Calculated properties

1. magnesium at the coincidence-lattice interface of iridium (111) with the titanium-terminated (111) face of TiN, most stable site, one solute atom per 1.02 nm², matched at 16:13 surface cells, rotated by 13.9°, TiN strained by 0.8% and 0.8%: DFT-r2SCAN (remark: an idealized interface, with no sites tried inside the TiN) distance from the Mg solute to the nearest Ir atom 2.71 angstrom, net atomic charge of the Mg solute (Bader) 1.64 e, on-site moment of the Mg solute by Hirshfeld population analysis 0.00 μB, Voronoi volume of the Mg solute 14.7 Å^3